{"formula": "Sb_Ge or Sb_Si at the Si0.5Ge0.5/Si(111) interface", "case": "sheet concentration of 1.95×10¹⁴ atoms/cm²", "xc": "HSE06 hybrid DFT", "remark": "the alloy is an ordered stand-in", "energy change on moving the impurity from bulk silicon to the interface [eV]": 0.01, "energy of segregation to the interface from within Si0.5Ge0.5 [eV]": -0.06, "dopant energy difference (Si0.5Ge0.5 interior minus Si interior) [eV]": 0.08}
{"formula": "orthorhombic V3B4(001) on top of hexagonal InGaO3(11-20)", "xc": "r2SCAN+rVV10", "remark": "this method failed a lab check: work of separation", "work of separation per unit area [J m⁻²]": 3.10}
{"formula": "interface of β-Ga2O3 with β-(InxGa1−x)2O3 (x = 0.125), pseudomorphic on β-Al0.5Ga1.5O3(010)", "xc": "a dielectric-dependent hybrid + SOC", "conduction band offset ΔE_c (positive if lower in β-Ga2O3) [eV]": -0.259, "calculated E_g(β-Ga2O3) [eV]": 5.159, "calculated E_g(β-In0.25Ga1.75O3) [eV]": 4.894}
{"formula": "interface of InxAl1−xN (x = 0.25) with In0.0625Al0.0625Ga0.875N, pseudomorphic on GaN(0001)", "xc": "HSE06 + SOC", "conduction band offset ΔE_c (positive if lower in In0.25Al0.75N) [eV]": -0.209, "calculated E_g(In0.25Al0.75N) [eV]": 3.569, "calculated E_g(In0.0625Al0.0625Ga0.875N) [eV]": 3.071}
{"formula": "P-6m2 TaN(10-10) on Im-3m Fe(100)", "xc": "r2SCAN+rVV10", "work of separation per unit area [J m⁻²]": 2.75, "shortest distance across the interface [angstrom]": 2.15, "junction contact potential [eV]": 1.75}
{"formula": "I4/mmm Y2BiO2(103) on Pbam Pb3O4(100)", "xc": "r2SCAN+rVV10", "remark": "this method failed a lab check: work of separation", "work of separation per unit area [J m⁻²]": 1.52}
{"formula": "cubic ScAl3(111) deposited on hexagonal BaNiO3(10-10)", "xc": "r2SCAN+rVV10 with HSE06 band edges", "remark": "this method failed a lab check: a barrier's change between two metals on one substrate", "Schottky barrier to the conduction band [eV]": 0.53, "Schottky barrier to the valence band [eV]": 2.66}
{"formula": "crystalline Zr3TaN4 on amorphous ZrO2 with 7 O/nm² between them", "xc": "r2SCAN meta-GGA", "remark": "a learned potential made the glass", "electrode work function (WF) after interface cleavage [eV]": 5.187}
{"formula": "single-layer MoS2 contacted by Rh(111)", "xc": "r2SCAN+rVV10 with HSE06 band edges", "remark": "this method failed a lab check: a barrier's change between two contacts, against spectra", "Schottky barrier to the conduction band [eV]": 0.869, "Schottky barrier to the valence band [eV]": 1.208}
{"formula": "Y0.5Zr0.5O1.27N0.32 gate dielectric on GaN", "xc": "r2SCAN meta-GGA", "remark": "a learned potential made the glass", "density ρ of the insulating film [g cm⁻³]": 5.151, "electronic contribution to the insulator's dielectric constant": 4.635}
{"formula": "cubic Dy2O3(110) on top of cubic ZnS(110)", "xc": "r2SCAN+rVV10", "work of separation per unit area [J m⁻²]": 1.47, "shortest distance across the interface [angstrom]": 1.94, "potential step due to the interface dipole [eV]": -2.42}
{"formula": "tetragonal zirconia-structured HfO2(001) with a Ni(111) overlayer", "xc": "r2SCAN+rVV10", "interfacial separation [angstrom]": 1.67}